Calculated properties

| Formula | System | Theory | Remark | IR intensity per cell with the field normal to the surface [km/mol] |
|---|---|---|---|---|
| a-SiO2 surface at a coverage of 4.1 OH/nm² | band of the bend of OH bonded to Hf and Si (mixed with the torsion of OH bonded to Si; the lower in wavenumber of 2 such; one mode per cell) at the reacting site before the step O-H* + (O)2HfCl2* → (O)3HfCl* + HCl (earlier: HfCl4 binds at O-H and loses Cl as HCl, then the grafted group loses Cl as HCl to another O-H), 1.5 nm² per periodic cell | rev-vdW-DF2 | not checked against measurements; one small patch, and a learned potential made the glass; less sure, as it couples to atoms that were held | 17 |
| H-passivated Si(001)-2×1 | band of the antisymmetric B-H stretch of BH2 bonded to two Si (one mode per cell) at the reacting site after the step BH3(g) + H* → BH2* + H2(g) (at a surface Si atom), 2.4 nm² per periodic cell | rev-vdW-DF2 | not checked against measurements; the product may have lower forms | 0.0 |